DFT results

r²SCAN+rVV10 run on 180° domain wall on the (11-20) plane in wurtzite Al₀.₇₉₂B₀.₂₀₈N, armchair IDB, one random alloy configuration, 240 sites (remark: not checked against measurements; a lower form on the path isn't counted) finished: domain wall formation energy (DWE) = 356 mJ/m²
PBE0-D3(BJ) on r²SCAN+rVV10 geometries run on a-Si₂N₂O, reaction Si-N + HF → Si-F + H-N of one molecule with one Si-N bond, for cleavage of one 1.75 Å bond selected for a low transition-state energy, where the attacked Si has 4 N neighbors and the departing N has 3 Si neighbors, with angles of 115° and 154° to the bond at that N (remark: not checked against measurements; a learned potential made the glass) finished: insertion energy of the intact molecule from the gas phase to a site beside the bond in the empty glass = -0.29 eV
transition-state theory on rev-vdW-DF2//r²SCAN+rVV10 run on pristine TiN(100), reaction [C6H6N]* + Zr(NMe2)4 → NMe2* + [C6H6N]Zr(NMe2)3* (Zr(NMe2)4 = tetrakis(dimethylamido)zirconium) at a full inhibitor layer of aniline (bound by aniline → C6H6N* + ½ H2; 4.5 per nm²), less one molecule per cell,, supercell area 1.78 nm², p_gas = 10 Pa (remark: not checked against measurements; a product has no bond to the surface, and might desorb; an unconfirmed saddle; other bonds change too; with estimated vibrations) finished: log kb (base 10, backward reaction, s⁻¹) at 250 °C = 4.7
transition-state theory on HSE06-D3(BJ)//r²SCAN+rVV10 run on Si(100)-(2×1), with one H on each dimer atom, reaction Si-H* + Ru(EtCp)(dmpd) → Si-Ru(dmpd)* + EtCpH (with further changes of bonds; Ru(EtCp)(dmpd) = (2,4-dimethylpentadienyl)(ethylcyclopentadienyl)ruthenium), 1.18 nm² cell, gas at 10 Pa (remark: r2SCAN+rVV10 missed its lab check on sticking probabilities; a lower path may exist; crowded by its periodic images; other bonds change too; the saddle covers only part of the step; with estimated vibrations) finished: log10(net TOF / s⁻¹) at 150 °C, without competing reactions = -12.5, log10(net TOF / s⁻¹) at 250 °C, without competing reactions = -10.2, log10(net TOF / s⁻¹) at 350 °C, without competing reactions = -8.7, log10(net TOF / s⁻¹) at 450 °C, without competing reactions = -7.5
ωB97M-V//r²SCAN+rVV10 run on otherwise bare AlAs(110), reaction AsH3(g) + CH3* → AsH2* + CH4(g) (exchange with a surface group; the molecule's H atom bonds to the surface group's C atom, and the rest of the molecule stays on the surface) at a surface Al atom, H on an adjacent As, 1.36 nm² surface cell (remark: not checked against measurements; the barrier may be largely the molecule's release from another site) finished: activation barrier relative to the adsorbed state = 1.98 eV, transition state energy with respect to the isolated reactants = 1.04 eV, reverse reaction barrier relative to the adsorbed product state = 1.73 eV
ωB97M-V/SMD//B3LYP-D4 run on the first transition state in the aqueous cleavage of the Y-O bond of Y(OH)2(H2O)-OSi(OH)3 (a cluster model of a silicate of Y) by HF with H3O⁺, 3 further explicit waters, etchant at 1 mol/L, its parts already together, a path on which the metal first binds the new group; at this point: Y-F forms finished: bond order (Wiberg) of the Y–O linkage to the departing fragment = 0.59, IAO partial charge of the central Y = 1.56 e, leaving-oxygen IAO charge = -0.98 e, forming-bond Y–F Wiberg index = 0.11
rev-vdW-DF2 run on the reaction B2* → 2 B* on Al-terminated RuAl(100) (remark: this method missed its lab check; the saddle has no imaginary mode on a rigid slab; the top lies below the separated reactants or products) finished: Ea from the adsorbed reactant = 1.22 eV
RPBE//rev-vdW-DF2 run on surface reaction CH₂CHCCH₂* + O* ⟶ CH₂CCHCH* + OH* on the Ru(10-15) slab finished: Ea relative to separately adsorbed reactants = 1.84 eV